Compound, Space group, Case, Method, Remark, Result
amorphous HfO2 with a surface OH density of 6.7 nm⁻², -, "band of the O-H stretch of hydrogen-bonded OH bonded to two Hf (the lower in wavenumber of 2 such; one mode per cell) at the reacting site after the step O-H* + MoO2Cl2 → O-MoO2Cl* + HCl, supercell cross-section 1.2 nm²", r²SCAN+rVV10, "such values missed their lab check in r2SCAN+rVV10; one small patch, and a learned potential made the glass; the product may have lower forms", vibrational frequency in the harmonic approximation 3585 cm^-1; harmonic band position after H → D exchange 2611 cm^-1
α-cristobalite SiO2(101) surface with 4.9 single silanol groups per nm², -, "gain peak (mostly the O-H stretch of weakly hydrogen-bonded OH bonded to Si; the 3rd highest in wavenumber of 3 such) in the infrared difference spectrum (after less before, reacting groups only, field normal to the surface, 20 cm-1 line width) of the step Zr-O-H* + HfCl4 → Zr-O-HfCl3* + HCl (earlier: ZrCl4 binds at O-H and loses Cl as HCl, then H2O replaces the grafted group's Cl with OH, releasing HCl (three times)), supercell cross-section 1.6 nm²", r²SCAN+rVV10, such values missed their lab check in r2SCAN+rVV10; the product may have lower forms, vibrational frequency in the harmonic approximation 3636 cm^-1
Ge, -, "pair made of substitutional Ga and substitutional C, at the measured lattice, charge -1, C3v symmetry, local vibrational mode: the highest of 2, 2-fold degenerate", r2SCAN, -, "vibrational frequency in the harmonic approximation 522 cm^-1; harmonic vibrational frequency (64-site supercell, single k-point) 535 cm^-1; harmonic frequency with ¹³C substituted for ¹²C at the defect C atom 502 cm^-1"
amorphous InGaZnO4 with 6.9 OH per nm², -, "band of the bend of OH bonded to Ga and In (mixed with the W-F stretch of F bonded to W; the 4th highest in wavenumber of 4 such; one mode per cell) at the reacting site after the step O-H* + O-WF5* → (O)2WF4* + HF (earlier: WF6 binds at O-H and loses F as HF), 1.2 nm² cell", PBEsol, "such values missed their lab check in r2SCAN+rVV10; one small patch, and a learned potential made the glass; the product may have lower forms", vibrational frequency in the harmonic approximation 594 cm^-1
"NH2/NH-terminated β-Si3N4(0001) (6.0 NH2 nm⁻², 6.0 NH nm⁻²)", -, "band of the antisymmetric N-H stretch of NH2 bonded to Si (one mode per cell) at the reacting site after the step N-H* + HfCl4 → N-HfCl3* + HCl, supercell cross-section 1.5 nm²", rev-vdW-DF2, such values missed their lab check in r2SCAN+rVV10; the product may have lower forms, vibrational frequency in the harmonic approximation 3526 cm^-1
4H-SiC, -, "pair made of P replacing C and Mg replacing Si, 4H polytype, charge 0, Cs but nearly C3v symmetry, local vibrational mode: the 2nd highest of 4, in a phonon gap", HSE06 at r²SCAN's lattice, "its lab check passed, but had no case like this", vibrational frequency in the harmonic approximation 721 cm^-1
"Si(100)-(2×1):H,NH2 (one of each per dimer, NH2 at the same end of every dimer in a row)", -, "band of the N-C stretch of CH2 bonded to C and N (mixed with the C-C stretch of CH3 bonded to C; wag of NH2 bonded to Hf and Si; the lower in wavenumber of 2 such; one mode per cell) at the reacting site after the step N-H* + Hf(NEtMe)4 → N-Hf(NEtMe)3* + HNEtMe, supercell cross-section 1.2 nm²", rev-vdW-DF2, the product may have lower forms, vibrational frequency in the harmonic approximation 853 cm^-1
Ru(0001) surface with a (2×2) overlayer of O in hcp hollows at 0.25 ML coverage, -, "band of the antisymmetric C-H stretch of CH3 bonded to Al and Ru (one mode per cell) at the reacting site after the step AlMe3 → AlMe2* + Me*, supercell cross-section 1.0 nm²", r²SCAN+rVV10, such values missed their lab check in r2SCAN+rVV10; the product may have lower forms, vibrational frequency in the harmonic approximation 3065 cm^-1; band position with Morse anharmonic correction 2935 cm^-1; harmonic band position after H → D exchange 2269 cm^-1
cadmium telluride CdTe, -, "F replacing Te, charge +1, C2v symmetry, local vibrational mode: the 2nd highest of 2", r2SCAN, -, "vibrational frequency in the harmonic approximation 208 cm^-1; harmonic vibrational frequency (64-site supercell, single k-point) 211 cm^-1"
clean Ir(111), -, "band of the rock of CH3 bonded to C (mixed with the twist of CH2 bonded to C and Ir; the 3rd highest in wavenumber of 3 such; one mode per cell) at the reacting site after the step ZnEt* → Zn* + Et* (earlier: ZnEt2 dissociates at its bond to Et), supercell cross-section 1.0 nm²", r²SCAN+rVV10, such values missed their lab check in r2SCAN+rVV10; noisy force constants; the product may have lower forms, vibrational frequency in the harmonic approximation 912 cm^-1; harmonic band position after H → D exchange 662 cm^-1
gallium nitride GaN, -, "pair made of P replacing N and Li replacing Ga, charge -2, C3v symmetry, local vibrational mode: the 4th highest of 7, mostly of atoms other than the defect's Li, in a phonon gap", r2SCAN, "its lab check passed, but had no case like this", vibrational frequency in the harmonic approximation 478 cm^-1
AlN(10-10) slab with a single H adsorbed on every top-layer N and a single NH2 on every top-layer Al, -, "band of the symmetric N-H stretch of hydrogen-bonded NH2 bonded to Al (2 modes per cell) at the reacting site after the step N-H* + N-Hf(NH2)3* → (N)2Hf(NH2)2* + NH3 (earlier: HfCl4 binds at N-H and loses Cl as HCl, then NH3 replaces the grafted group's Cl with NH2, releasing HCl (three times)), supercell cross-section 0.9 nm²", PBEsol, the product may have lower forms, ω_harm (intensity-weighted mean) 3295 cm^-1
hydroxyl-covered (0001) face of alpha-Al2O3 with 15.3 bridged OH groups/nm², -, "band of the scissor of CH2 bonded to two C (mixed with the antisymmetric deformation of CH3 bonded to C; one mode per cell) at the reacting site after the step O-H* + Si(nPr)Cl3 → O-Si(nPr)Cl2* + HCl, supercell cross-section 1.4 nm²", PBEsol, such values missed their lab check in r2SCAN+rVV10; the product may have lower forms, vibrational frequency in the harmonic approximation 1435 cm^-1
bare Mo(110), -, "band of the twist of CH2 bonded to C and Ru (mixed with the rock of CH2 bonded to C and Ru; the lower in wavenumber of 2 such; one mode per cell) at the reacting site after the step Ru(dmbd)(CO)3 → Ru(dmbd)(CO)2* + CO* (dmbd = 2,3-dimethylbutadiene), 1.1 nm² cell", rev-vdW-DF2, such values missed their lab check in r2SCAN+rVV10; the product may have lower forms, vibrational frequency in the harmonic approximation 727 cm^-1
monoclinic ZrO2, -, "pair made of Si replacing Zr and Nb replacing Zr, charge 0, C1 symmetry, local vibrational mode: the 2nd highest of 2, mainly a stretch of O-Si", RPBE at r²SCAN's lattice, "its lab check passed, but had no case like this", vibrational frequency in the harmonic approximation 842 cm^-1
2H-MoS2, -, "pair made of H at an interstitial site and a vacancy on the Mo sublattice, 2H polytype, at the measured lattice, charge -3, Cs symmetry, local vibrational mode: the 2nd highest of 3, a bend or wag of H across its bond to S", RPBE, the structure may be metastable in r2SCAN, vibrational frequency in the harmonic approximation 663 cm^-1
C, Fd-3m, "S on C's site next to interstitial H, charge -1, Cs symmetry, local vibrational mode: the highest of 3, mainly a stretch of S-H", HSE06 at r²SCAN's lattice, -, vibrational frequency in the harmonic approximation 3128 cm^-1
clean Al(111), -, "band of the symmetric Ru-Al stretch of Al bonded to eight Al and Ru (mixed with the motion of the slab's own bonds; one mode per cell) at the reacting site after the step RuCp2 → Ru(C5H5)* + C5H5*, supercell cross-section 1.1 nm²", rev-vdW-DF2, "such values missed their lab check in r2SCAN+rVV10; the product may have lower forms; less sure, as it couples to atoms that were held", vibrational frequency in the harmonic approximation 396 cm^-1